Simulation summary

We ran r2SCAN on LaTaAs (P4/nmm) and found that its mean atomic volume is 22.9 Å³/atom.
When La2Ir2Zn (Immm) is calculated with r2SCAN, the mean atomic volume is 22.0 Å³/atom.
We ran r2SCAN on LiZnBO3 (P-1) and found that its electron effective mass is 0.52 mₑ.
We ran r2SCAN on Ta4As3P5 (P1) and found that its polycrystalline transverse sound velocity is 3.558 km s⁻¹ and its Debye temperature from elastic wave velocities is 457.6 K.
We ran PBEsol on YGaO3 (R-3c) (with the lattice vectors of LaGaO3) and found that its min. optical phonon freq. at Γ (imag. as negative) is -146.6 1/cm, its relative permittivity εr (electronic contribution, averaged over directions) is 4.774, its directionally averaged long-wavelength refractive index is 2.185 and its optical birefringence (extraordinary minus ordinary) is -0.074.
We ran PBEsol on RuB2-type osmium diboride and found that its density of states N(E) averaged over approximately EF ± 0.2 eV is 0.205 states/eV per atom, its isotropically averaged Drude plasma energy is 4.610 eV and its ⟨ρλ⟩ (orientational average) is 14.92 10⁻¹⁶ Ω m².
When CsNa2LaI6 (R3) is calculated with SCAN+rVV10, the heat of formation is -1.81 eV/atom.
We ran HSE06 on V2Ag3Zn (P4/mmm) (remark: not the ground state; doubtful: it includes the strain energy of another functional's geometry) and found that its heat of formation is 0.37 eV/atom.